Calculated properties

r²SCAN+rVV10 run on a free-standing (101) film of 8 cation layers cut from polar orthorhombic (Pca21) Hf0.5Zr0.5O2, polar axis c, Hf and Zr in alternate planes, with 1 H2O taken up on each face per 37 Å² cell (remark: not checked against measurements) finished: ΔE_bulk of the parent phase relative to the m-phase (P21/c) = 38.7 meV per cation
r²SCAN on r²SCAN+rVV10 geometries run on vacuum-separated ZrO₂ (011) slab containing 4 cation planes and constructed from the non-centrosymmetric orthorhombic structure (space group Pca2_1), polar axis c, 1×2 cell, with 1 × (O²⁻ added on the positive face and O²⁻ taken off on the negative face) per 76 Å² cell, faces named by its polarization as cut (remark: not checked against measurements) finished: ΔE_bulk of the parent phase relative to the m-phase (P21/c) = 50.0 meV per cation
HSE06 on r²SCAN+rVV10 geometries run on suspended 4-cation-layer-thick membrane cut parallel to the (101) plane of polar orthorhombic HfO₂ (Pmn2_1), indexed on a 3.4 × 5.1 × 3.8 Å cell, bare, faces named by its polarization as cut (remark: not checked against measurements) finished: ΔE_bulk of the parent phase relative to the m-phase (P21/c) = 135.6 meV per cation